First-principles data

* LaTiNO2 (Pmma): LAK harmonic average of the effective mass of holes over crystal directions 0.543 m0
* Rb2CaPbBr6 (Fm-3m): vdW-DF-cx harmonic average of the effective mass of holes over crystal directions 1.155 m0